Calculated properties

[PET-OMat-S (machine-learned potential)] Fe3GeN (Cmcm, orthorhombic): bulk modulus = 132 GPa
[DD-r2SCANH] orthorhombic CsPbBr3 (Pnma, orthorhombic), +1% uniaxial strain along [001]: calculated band gap = 4.69 eV
[PET-OMat-S (machine-learned potential)] Mn3Nb2Ru3 (Cmmm) (remark: without LO-TO splitting): highest zone-center phonon frequency = 261 cm-1
[HSE06+D3] C10H10O4S2 (P-1), at 4 GPa: longest distance from H to its first shell of neighbours = 1.091 Å, change in volume = -15.57 %
[RPA@PBEsol] Fe2NiSn (P4/mmm, tetragonal) (remark: doubtful: it includes the strain energy of another functional's geometry): formation energy = -0.09 eV/atom
[HSE06] Na4ZnP2 (R-3m, rhombohedral): calculated band gap = 1.62 eV
[PET-OMat-S (machine-learned potential)] Ni5MgAs (P4/mmm, tetragonal): lowest optical phonon at the zone centre (negative if imaginary) = 122.3 cm⁻¹
[HSE06] TlVBr6 (F-43m, cubic) (remark: doubtful: two programs disagree under PBEsol): refractive index at 589 nm = 2.488
[MACE-MPA-0+D3(BJ) (machine-learned potential)] Hf2Zr2S7Se (P3m1, trigonal): shear modulus (Hill average) = 23.99 GPa, Young's modulus (Hill average) = 60.68 GPa, elastic constant C11 = 147.6 GPa, elastic constant C12 = 30.13 GPa, elastic constant C13 = 12.00 GPa, elastic constant C33 = 46.88 GPa
[LDA] C12H8Br2AgN4 (P-1, triclinic): volume = 11.1 Å³/atom
[SevenNet-l3i5 (machine-learned potential)] YSe (Pm-3m, cubic) (remark: without LO-TO splitting): highest zone-center phonon frequency = 67 cm-1
[r2SCAN] Ga5AlN3As3 (Cm, monoclinic) (remark: doubtful: it includes the strain energy of another functional's geometry): formation energy = -0.37 eV/atom
[PBEsol] monoclinic ScOF, +1% biaxial strain in the (001) plane (remark: doubtful): hole mass (harmonic mean over directions) = 1.595 m_e
[PBEsol] KBaAs (F-43m): volume = 38.2 Å³/atom
[r2SCAN] Sc2InB2N5 (R3m), at 1.5 GPa: calculated band gap = 0.00 eV
[SevenNet-0 (machine-learned potential)] UAgGa (P63/mmc, hexagonal): lowest optical phonon at the zone centre (negative if imaginary) = -50.55 cm⁻¹
[HSE06] V2GaS4 (I41/amd, tetragonal), +2% uniaxial strain along [110], other dimensions held: net magnetic moment = 0.00 μB/atom
[DD-r2SCANH] AsOF (Cc, monoclinic), +3% biaxial strain in the (100) plane, other dimensions held: calculated smallest direct gap = 7.632 eV
[r2SCAN] TiCo4Ge3 (I4/mmm) (remark: doubtful): bulk modulus = 184 GPa
[PET-OMat-S (machine-learned potential)] Cu9InSn2 (P-6m2, hexagonal): volume = 15.5 Å³/atom
[GW (G0W0@r2SCAN)] GaB3N2P2, free-standing 2D crystal, +2% uniaxial strain in its plane, at right angles to a shortest lattice vector, other dimensions held: calculated smallest direct gap = 3.822 eV
[r2SCAN] CsNaCd2Sb2 (P-3m1), +1.5% uniaxial strain along [1-100]: lattice constant a = 4.929 Å, lattice constant c = 9.498 Å, density = 5.236 g/cm³, mean distance to the nearest neighbour = 3.109 Å, shortest distance from Cd to its first shell of neighbours = 2.885 Å, longest distance from Cd to its first shell of neighbours = 3.374 Å
[PBEsol] HfZr2N2 (Immm, orthorhombic): bulk modulus = 202 GPa
[HSE06] Nb3GeO6 (P6322, hexagonal): calculated band gap = 0.00 eV